First-principles data

compound; system; method; remark; result
β-Si3N4(0001) with 6.0 NH2 and 6.0 NH per nm²; "O atom (in a molecule with no bond to the surface; bonded to H and C; accepting an H bond from N, donating an H bond to N) of intact adsorbed EtCOOH, coverage 0.67 per nm²"; r2SCAN on r2SCAN+rVV10 geometries; -; "Bader charge of O (ground state) -1.25 e; Bader charge of O (with the core hole, counting its charge) -0.73 e; adsorbate's gain of Bader electrons with the core hole (which overstates the charge transfer) 0.15"
amorphous Ga-Zn oxide (Ga:Zn = 1:1); O atom (bonded to 1 Ga and 3 Zn at 1.90 to 2.12 Å), defect-free, quenched sample 8; DFT (r2SCAN); "such values missed their lab check; a learned potential made the glass"; "quadrupole coupling C_Q of ¹⁷O -1.46 MHz; field-gradient asymmetry η 0.53"
H elimination step Mo(N(CH3)2)4(ad) → Mo(CH3NCH2)(N(CH3)2)3(ad) + H(ad) on O-modified Mo(321) (10.8 O adatoms/nm²); cell cross-section 1.67 nm^2; r2SCAN+rVV10//rev-vdW-DF2; "the same calculation in rev-vdW-DF2 missed its lab check on clean surfaces' barriers; the layer rearranges into a higher form than its reference, and a lower one may exist"; "activation barrier from the adsorbed reactant 0.54 eV; energy of the transition state relative to the gas-phase reactant -2.97 eV; energy of the transition state less that on the clean surface, both relative to the gas 1.30 eV"
amorphous In-Zn oxide (In:Zn = 5:1); "O atom (bonded to 4 In; 3.03 Å from the defect) at an O vacancy (charge 0; the missing O was bonded to 2 In and 1 Zn; nearest metals Zn at 1.7 Å, In at 2.1 Å, In at 2.5 Å, Zn at 2.7 Å and In at 3.0 Å)"; LAK on r2SCAN geometries; "such values missed their lab check; a learned potential made the glass; it may ionize in a larger cell"; quadrupole coupling C_Q of ¹⁷O 2.71 MHz